Simulation summary

[PBE0@PBE] In3Ga3Se5Te [Cm], sheet, 2 layers (remark: doubtful): electron affinity = 3.52 eV
[HSE06@PBE] Al5GaN6 [P31m], (10-10) surface, 14.1 Å film: valence band maximum below the vacuum level = 6.76 eV
[DFT (LDA)] TiPt3SSe7 [Pm], Br substituting for Se (site 6 of 7), 14.3% Br: density of states within about 0.4 eV of the Fermi energy = 0.356 states/eV per atom
[DFT (PBEsol)] NiCdZnSn [P3m1]: formation energy = -0.04 eV atom⁻¹
[DFT (r2SCAN)] WRuO4 [Cmmm]: density of states within about 0.2 eV of the Fermi energy = 0.386 states/eV per atom
[DFT (r2SCAN)] GeSi2N4 [Pm], neutral Ge vacancy (site 2 of 2), 42 atoms per supercell: total spin magnetic moment of the cell = 4 μB, largest single-site spin moment (m_max) = 0.659 μB
[DFT (PBE)] ZrGeTe4(110) slab [Cmc21], t_film = 7.7 Å: electron affinity = 4.30 eV
[spline MEAM (force field)] W [Pm-3n], (111) surface, 4.0 Å film: surface energy σ = 3.04 J m⁻²; vs measured: W (Im-3m): mean surface energy = 2.9 J/m²